DFT results

Cs2LiGaCl6 (R-3m); PBEsol; enthalpy of formation: -1.73 eV per atom
SnGe2SiO8 (Pm); rigid-ion Morse (force field) (remark: doubtful: the cell and its end members may not have kept one structure); E_mix (ref. Ge3SiO8 and Sn3SiO8, both P2/m): 22.97 meV per atom
Mo4Se3STe4, sheet; PBE; enthalpy of formation: -0.47 eV per atom
MnCuZn2 (110) surface (P4/mmm), 5.8 Å thick; LDA (remark: doubtful: it includes the strain energy of another functional's geometry); surface energy σ: 2.27 J/m²
ZrV2H4 (I4_1/a); PET-OMat-S (machine-learned potential); bulk elastic modulus: 162 GPa
WMoS3Se (P3m1), Fe substituting for Mo, 1 in 4; rVV10; theoretical energy separation between the highest filled and lowest empty states: 0.000 eV
Mg3CdO4 (P4/mmm), under -1% of biaxial strain in the (001) plane; PBEsol; lattice parameter a: 4.352 Å; length of lattice vector c: 4.431 Å
MoWTe4, nanosheet; PBE; density of states within about 0.4 eV of the Fermi energy: 0.258 states/eV per atom; mixing energy relative to isostructural MoTe2 and WTe2 sheets: -0.322 meV per atom
Ba2N (11-20) surface (R-3m), 3.9 Å thick; MACE-MPA-0 (machine-learned potential); surface energy σ: 0.09 J/m²
W2MoSi6 (001) surface (Fmmm), 13.7 Å thick; PBE; WF: 4.31 eV
Re2MoO9 (Cmmm); PBEsol; density of states within about 0.4 eV of the Fermi energy: 0.301 states/eV per atom
TiIrO4 (P21/c), (010) surface, 9.7 Å film; PBE+U (remark: doubtful: it includes the strain energy of another functional's geometry); surface energy σ: 1.42 J/m²
RuRh (C2), (100) surface, 5.7 Å film; LDA; density of states within about 0.2 eV of the Fermi energy: 1.325 states/eV per atom
NbW3 (010) surface (Cmmm), 4.5 Å thick; PBE (remark: doubtful); density of states within about 0.2 eV of the Fermi energy: 1.055 states/eV per atom
Al2SeS (P3m1), nanosheet, 1-layer; r2SCAN+D3(BJ); theoretical bandgap energy: 2.40 eV
In5P4As (R3m), substitutional Sn on the P site (site 4 of 4), with 8.33% tin; PBEsol; theoretical energy separation between the highest filled and lowest empty states: 0.000 eV
BaSi, thin film exposing the (100) face, ~7 Å thick; r2SCAN+D4; density of states within about 0.2 eV of the Fermi energy: 0.749 states/eV per atom
Sc4Se3Te3, nanosheet; HSE06; theoretical largest energy gap near the Fermi level: 1.462 eV; theoretical energy separation between the highest filled and lowest empty states: 1.462 eV
BiSbI6 (R3); PBE+D3; effective mass of electrons: 0.50 m₀
MgZnO2 (Cm), substitutional N on the O site (site 1 of 8), sublattice concentration 1/16; B3LYP; theoretical energy separation between the highest filled and lowest empty states: 2.330 eV; net spin magnetization integrated over the cell: 1 μ_B; maximum spin magnetic moment on a single atom: 0.597 μ_B
PdCd3 (Pm-3m), substitutional Pt on the Pd site, sublattice concentration 1/8; PBEsol; substitutional energy: 0.17 eV
In2TeSe (Cm); MACE-MPA-0+D3(BJ) (machine-learned potential); mean atomic volume: 32.7 Å3/atom
Fe (111) surface (Fm-3m), 3.9 Å thick; PBEsol (remark: doubtful); WF: 5.24 eV [measured: Fe (bcc, Im-3m): work function 4.81 eV (single crystal, (111) face, photoemission)]
InAlAs2 (P-3m1); PBEsol (remark: doubtful); density of states within about 0.4 eV of the Fermi energy: 0.391 states/eV per atom
InScN2 (Cm), neutral N vacancy (site 3 of 6), 36-atom simulation cell, with respect to the elemental phases; PET-OMat-S (machine-learned potential); E_form: 1.83 eV
MoP (P3m1), neutral P antisite on the Mo site, in-plane strain: +2.4% biaxial, plane: (0001), cell size: 36 atoms, μ_P at the P-rich limit; PBEsol; E_form: 2.14 eV
Li2PdH4 (I4/mmm); LDA; elastic stiffness coefficient c13: 10.53 GPa; elastic stiffness coefficient c33: 74.38 GPa; elastic stiffness coefficient c44: 4.95 GPa; Poisson's ratio (Voigt–Reuss–Hill average): 0.329
TiPtPd2Si4 (Pm), neutral Si antisite on the Pt site, simulation box of 32 atoms; PBE; density of states within about 0.4 eV of the Fermi energy: 0.411 states/eV per atom
HfSnSe3Te (P3m1), substitutional Cl on the Se site (site 1 of 3), with 16.7% chlorine; LDA; density of states within about 0.4 eV of the Fermi energy: 0.286 states/eV per atom
GaAl4PSb4 (11-20) surface (R3m), 4.3 Å thick; PBEsol; IP: 5.22 eV
C, substitutional N dopant in a sheet, +1.5% in-plane biaxial strain, 3.12% N doping; PBE (remark: doubtful: the moment doesn't fit the electron count, so bands are partly filled on this k-mesh); net spin magnetization integrated over the cell: 0.556 μ_B; maximum spin magnetic moment on a single atom: 0.051 μ_B
Mn2CoNi (110) surface (P4/mmm), 6.1 Å thick; LDA; density of states within about 0.2 eV of the Fermi energy: 1.118 states/eV per atom; degree of spin polarisation around E_F: 20.42 %; maximum spin magnetic moment on a single atom: 3.769 μ_B